First-principles data

Q: What does r2SCAN+rVV10 give for BaGeSe$_2$ in No. 26 (at 300 K)?
A: The 50% thermal conductivity accumulation frequency at 100 nm grain size is 48 cm-1 and the 90% thermal conductivity accumulation frequency at 100 nm grain size is 107 cm-1.

Q: What does DFT-r2SCAN give for La$_2$O$_2$S in No. 194 (at 300 K)?
A: The 50% thermal conductivity accumulation frequency at 100 nm grain size is 83 cm-1 and the 90% thermal conductivity accumulation frequency at 100 nm grain size is 164 cm-1.

Q: What does DFT-r2SCAN give for CrGaPdO$_6$ in No. 102 (at 300 K)?
A: The 50% thermal conductivity accumulation frequency at 100 nm grain size is 124 cm-1 and the 90% thermal conductivity accumulation frequency at 100 nm grain size is 248 cm-1.

Task: estimate the DFT-r2SCAN result for WZn$_3$N$_4$ in No. 121 (at 600 K).
Answer: 50% thermal conductivity accumulation frequency at 100 nm grain size 96 cm-1 and 90% thermal conductivity accumulation frequency at 100 nm grain size 167 cm-1

Q: What does DFT-r2SCAN give for WLiNa$_3$O$_5$ in No. 2 (at 300 K)?
A: The 50% thermal conductivity accumulation frequency at 100 nm grain size is 63 cm-1 and the 90% thermal conductivity accumulation frequency at 100 nm grain size is 264 cm-1.

Task: estimate the r2SCAN+U result for InGa2MoO6 in C2/c (at 600 K).
Answer: 50% thermal conductivity accumulation frequency at 100 nm grain size 80 cm-1 and 90% thermal conductivity accumulation frequency at 100 nm grain size 209 cm-1

Q: What does DFT-r2SCAN give for BaZnS$_2$O$_8$ in No. 147 (at 300 K)?
A: The 50% thermal conductivity accumulation frequency at 100 nm grain size is 64 cm-1 and the 90% thermal conductivity accumulation frequency at 100 nm grain size is 176 cm-1.

Q: What does DFT-r2SCAN give for GaLa$_2$SbO$_7$ in No. 74 (at 300 K)?
A: The 50% thermal conductivity accumulation frequency at 100 nm grain size is 77 cm-1 and the 90% thermal conductivity accumulation frequency at 100 nm grain size is 266 cm-1.